We ran PBE on CaPbTi2O6 in P4mm (at 5 GPa) and found that its lowest optical phonon at the zone centre (negative if imaginary) is 57.04 cm⁻¹, its mean electronic relative permittivity is 6.527, its long-wavelength refractive index (mean over directions) is 2.555 and its birefringence (extraordinary less ordinary index) is -0.148.
When orthorhombic TiTaCo₃Al₃ intermetallic in Pmm2 is calculated with MACE-MPA-0 (machine-learned potential), the lowest optical phonon at the zone centre (negative if imaginary) is 41.32 cm⁻¹.
We ran PBEsol on trigonal Hg₄SSe₂Te in P3m1 and found that its lowest optical phonon at the zone centre (negative if imaginary) is 16.23 cm⁻¹.
When Sr2TiNbSe6 in P4/mmm is calculated with SevenNet-0 (machine-learned potential), the lowest optical phonon at the zone centre (negative if imaginary) is -90.03 cm⁻¹.